Computed values

At the HSE06 hybrid DFT level, Si on Ga's site in GaAlSb2 [P-4m2] (an ordered alloy) (remark: spin-orbit coupling matters here, and is left out; a less sure level; this method missed its lab check) shows a (1+/0) level relative to the valence band maximum of 1.03 eV and a donor ionization energy (1+/0) of 0.06 eV. According to DFT (PBEsol), the band of the rock of SiH2 bonded to N and O (one mode per cell) at the reacting site before the step O-SiH2(NEt2)* + H2O → O-SiH2(OH)* + HNEt2 (earlier: SiH2(NEt2)2 binds at O-H and loses NEt2 as HNEt2) on amorphous InGaZnO4 with 6.9 OH/nm² (1.2 nm² cell) (remark: such values missed their lab check in r2SCAN+rVV10; one small patch, and a learned potential made the glass) has a harmonic frequency of 671 cm-1. At the transition-state theory with Eckart tunneling on PBE0-D3(BJ)//ωB97X-D3(BJ) level, the gas-phase protolysis Ru(CH2CHCH2)2(cod) + HCOOH → Ru(CH2CHCH2)(HCOO)(cod) + CH3CHCH2 (cod: 1,5-cyclooctadiene) (remark: the same calculation in ωB97M-V missed its lab check on rates; part of the path wasn't followed, so the barrier may be higher; a far lower saddle may exist) shows a log10 k at 100 °C (high-pressure limit, k in cm³ molecule⁻¹ s⁻¹) of -20.1, a log10 k at 200 °C (high-pressure limit, k in cm³ molecule⁻¹ s⁻¹) of -19.1, a log10 k at 300 °C (high-pressure limit, k in cm³ molecule⁻¹ s⁻¹) of -18.3 and a log10 k at 400 °C (high-pressure limit, k in cm³ molecule⁻¹ s⁻¹) of -17.7. According to PBEsol ΔSCF on r²SCAN geometries, B on Si's site next to Ga on Si's site in 4H-SiC [P63mc] (4H polytype, charge 0, on the Si site with 4 C at 1.89 to 1.90 Å, atom: B with 4 C at 1.63 to 2.10 Å, part of the defect) (remark: such values missed their lab check, which had only other elements) has a ΔE_B(B 1s) relative to B_Si (q = -1) of 0.50 eV. At the r2SCAN meta-GGA level, Bi_Ru substitutional defect in amorphous Ru50Ti50 (mean over sites) (remark: a learned potential made the glass) shows a net atomic charge of Bi from Bader analysis of -0.62 e, a Bader region volume of the Bi atom of 23.2 Å3, a Bi magmom of 0 μB and a d_min(Bi–X), X = any neighbouring atom of 2.67 Å. According to r²SCAN ΔSCF, a Ga atom (with a share of the trapped electrons; neighbours O at 1.86, 1.91 and 2.05 Å; nearest metal Zn at 2.39 Å; 3.89 Å from the defect) at an O vacancy holding one H (charge -1; as H on metal; the missing O was bonded to 1 In, 1 Ga and 2 Zn; nearest metals Zn at 1.9 Å, Zn at 2.0 Å, Ga at 2.2 Å, In at 2.2 Å and Ga at 3.4 Å) in In-Ga-Zn oxide (amorphous, 1:4:1 metal atomic ratio) (remark: not checked against measurements; a learned potential made the glass; metals trap two of the electrons, and in HSE06 such forms are almost never as stable as charge +1; includes a lasting rearrangement of the glass; without the cell's charged background, about 0.2 eV higher per unit of positive charge) has a ΔBE(Ga 2p) relative to the Ga mean in the defect-free film of -0.50 eV. At the r²SCAN on r²SCAN+rVV10 geometries level, a C atom (bonded to O and Co; one of 2 alike) of intact adsorbed CoCp(CO)2 on bare (100) face of MgO (coverage 0.71 per nm²) shows a ground-state Bader charge of C of 0.96 e. At the RPBE ΔSCF on r²SCAN+rVV10 geometries level, a Si atom (in ClSi; bonded to Cl, and to 4 Ta of the surface) of reacted Si2Cl6 (split into ClSi (on Ta), 5 × Cl (on Ta) and Si (on Ta)) on pristine Ta(110) (coverage 0.81 per nm²) (remark: not checked against measurements; other products may be lower) shows a Si 2p3/2 binding energy shift with respect to Si bound to 3 Cl and another Si in gaseous Si2Cl6 (adsorbate-free surface's work function added) of -5.30 eV. At the r2SCAN meta-GGA level, a Zn atom (bonded to 5 O at 1.93 to 2.37 Å) in amorphous In-Ga-Zn oxide (In:Ga:Zn = 3:2:1) (defect-free, quenched sample 6) (remark: such values missed their lab check; a learned potential made the glass) shows a C_Q(⁶⁷Zn) of 30.7 MHz and a quadrupolar asymmetry parameter η_Q of 0.88. According to DFT (PBEsol), the band of the Ge-Si stretch of SiH2 bonded to Cl and Ge (one mode per cell) at the reacting site after the step SiH2Cl2(g) → SiH2Cl* + Cl* (at two bonded surface atoms (bare Ge and bare Ge)) on otherwise H-covered Si(110) (1.3 nm² cell) (remark: the product may have lower forms; less sure, as it couples to atoms that were held) has a harmonic frequency of 330 cm-1. At the PBEsol (partly with r²SCAN force constants) + T-matrix and Boltzmann transport level, the point defect Ba_C in carbon [Fd-3m, #227] (charge -2, no free-carrier scattering) (remark: the same calculation in r2SCAN missed its lab check on dopants that give free carriers; rough, as it's largely extrapolated to long waves; from a small supercell, whose images affect the defect strongly) shows a κ_lat(300 K) at a defect concentration of 1×10²¹ cm⁻³ of 81.7 W/(m·K). At the G0W0@ωB97X-D3(BJ)//ωB97X-D3(BJ) level, gaseous BH3(NH3) (name: amminetrihydridoboron) (remark: not checked against measurements) shows an ionisation energy of occupied level 5, counted from the highest, degenerate levels grouped of 30.2 eV. At the r²SCAN+rVV10 level, the reaction NH3 → NH2* + H* (dissociative adsorption) on bare Re(0001) surface (1.05 nm² cell) shows a Bader charge on the reacting N atom in the transition state of -1.13 e and a Bader charge on the reacting H atom in the transition state of 0.03 e. According to HSE06 on r²SCAN geometries, an O atom (bonded to 4 Ga at 1.93 to 2.20 Å) in glassy Ga2O3 (defect-free, quenched sample 8) (remark: such values missed their lab check; a learned potential made the glass) has a ¹⁷O quadrupolar coupling constant C_Q of -2.33 MHz. According to G0W0@ωB97X-D3(BJ)//ωB97X-D3(BJ), gaseous Fe(NO) (name: nitrosyliron) (remark: not checked against measurements; a ground state's spin is unsure; spin-contaminated) has an ionisation energy of occupied level 7, counted from the highest, degenerate levels grouped of 12.6 eV, an ionisation energy of occupied level 8, counted from the highest, degenerate levels grouped of 15.1 eV, an ionisation energy of occupied level 9, counted from the highest, degenerate levels grouped of 16.7 eV, an ionisation energy of occupied level 10, counted from the highest, degenerate levels grouped of 16.9 eV, an ionisation energy of occupied level 11, counted from the highest, degenerate levels grouped of 17.5 eV and an ionisation energy of occupied level 12, counted from the highest, degenerate levels grouped of 21.1 eV. At the r²SCAN on PBEsol geometries level, Rh65Ta35 as a non-crystalline solid (melt-quenched) (remark: a learned potential made the glass) shows an electronic DOS N(ε_F) per atom of 0.63 states/(eV atom). According to HSE06 hybrid DFT, K on Zn's site in Zn4SeS3 [P-43m] (an ordered alloy, with the pure elements as reservoirs) (remark: a lower state may be missing; not checked against measurements) has a defect formation enthalpy with the Fermi energy at midgap of 1.75 eV, a lowest-formation-energy charge state at midgap of -1 e, a defect formation energy of the +1 charge state for E_F at the valence band edge of 2.40 eV, a defect formation energy of the 0 charge state for E_F at the valence band edge of 2.79 eV and a defect formation energy of the -1 charge state for E_F at the valence band edge of 3.27 eV. At the HSE06 ΔSCF on r²SCAN+rVV10 geometries level, a surface O atom (bonded to Ta, and to Hf of the adsorbate; 1.0 Å below the adsorbate-free surface's top heavy atom) beside the adsorbed product of the step O-H* + O-Hf(NMe2)3* → (O)2Hf(NMe2)2* + HNMe2 (earlier: Hf(NMe2)4 binds at O-H and loses NMe2 as HNMe2) on amorphous Ta2O5 with 4.7 OH groups/nm² (coverage 0.79 per nm²) (remark: its lab check passed, but had no case like this; one small patch, and a learned potential made the glass; the surface is metastable, as it has a lower form; the product may have lower forms) shows an O 1s core-level binding energy (CLBE, from the surface's pre-adsorption vacuum level, aligned to one measured peak) of 534.62 eV and an O 1s BE shift from the substrate signal of -0.69 eV. At the B3LYP-D4/C-PCM level, the first transition state in the aqueous cleavage of the Si-Cl bond of Si(SiH3)3-Cl (a cluster model of silicon after a halogen's etch) by HF2⁻ (3 further explicit waters, etchant at 1 mol/L, associative path; at this point: Si-F forms) shows a length of the Si–Cl bond to the leaving group of 2.268 Å, a magnitude of the imaginary vibrational frequency of 57 cm-1, a length of the forming Si–F bond of 2.215 Å and an angle of the bond being formed to the leaving-group bond of 180 deg. At the HSE06 on r²SCAN geometries level, an O atom (bonded to 4 In; 3.90 Å from the defect) at an O vacancy holding two H (charge +2; as one H on metal and a hydroxyl; the missing O was bonded to 3 In and 1 Ga; nearest metals In at 2.1 Å, Ga at 2.2 Å, In at 2.2 Å, In at 2.5 Å and In at 3.4 Å) in amorphous In-Ga mixed oxide with a molar In-to-Ga ratio of 3:1 (remark: such values missed their lab check; a learned potential made the glass) shows a ¹⁷O quadrupolar coupling constant C_Q of -1.50 MHz. At the r²SCAN+rVV10 level, the reaction Si-Si + HCl → Si-Cl + H-Si of one molecule with one Si-Si bond in SiOₓ (amorphous, x = 1.75, cell formula Si40O70) (at one 2.35 Å bond picked for a low transition state, with the attacked Si bonded to 3 O and 1 Si, and the leaving Si to 3 O and 1 Si at angles of 105°, 112° and 116° to the bond, with the molecule beside it, before it reacts) (remark: the glass is a bond-switching model) shows a Bader charge on the attacked Si atom of 2.51 e, a Bader charge on the leaving Si atom of 2.48 e, a Bader charge of the chlorine from the molecule of -0.35 e and a q_Bader(transferred H) of 0.35 e. At the HSE06 ΔSCF on r²SCAN+rVV10 geometries level, an F atom (in C4F4; bonded to C; F-C 1.30 Å) of reacted hexafluorobutadiene (split into C4F4 (on Hf and O) and 2 × F (on Hf)) on pristine (001) facet of m-HfO2 (coverage 0.95 per nm²) (remark: not checked against measurements; the surface is metastable, as it has a lower form; other products may be lower) shows a shift in F 1s binding energy relative to F–C in gaseous C4F6 at 1.31 Å bond length of -0.71 eV. According to r2SCAN meta-GGA, an In atom (bonded to 6 O; 3.83 Å from the defect) at interstitial H (charge -1; as a hydroxyl; nearest metals Zn at 2.1 Å, Zn at 2.4 Å, In at 2.7 Å, In at 2.8 Å and In at 2.9 Å) in amorphous In-Zn mixed oxide with a molar In-to-Zn ratio of 2:1 (remark: not checked against measurements; a learned potential made the glass; it may ionize in a larger cell; metals trap two of the electrons, and in HSE06 such forms are almost never as stable as charge +1; without the cell's charged background, about 0.2 eV higher per unit of positive charge; with the core hole its sign may differ) has an initial-state In 1s core-level shift (CLS) from the mean In binding energy in the defect-free film of -0.15 eV and an In 1s binding energy shift in the initial-state approximation, relative to the same atom without the defect of -0.08 eV. According to r²SCAN molecular dynamics, one impact of a neutral 50 eV Ar atom on β-Si3N4(0001) with 6.0 NH2 and 6.0 NH per nm², after 4.0 exchanges per nm² of NH2 for F (incident along the normal, on a line that passes 1.43 Å from F 0.2 Å below the top and 1.64 Å from H 0.8 Å below the top, slab at 0 K, depths below the host's highest atom, negative above it) (remark: one trajectory, not a mean) has a total kinetic energy of the slab atoms after 0.8 fs of 0.00 eV, a total kinetic energy of the slab atoms after 5 fs of 0.00 eV, a total kinetic energy of the slab atoms after 9.2 fs of 0.02 eV, a total kinetic energy of the slab atoms after 13.4 fs of 0.47 eV, a total kinetic energy of the slab atoms after 17.8 fs of 3.43 eV and a total kinetic energy of the slab atoms after 23.7 fs of 13.23 eV.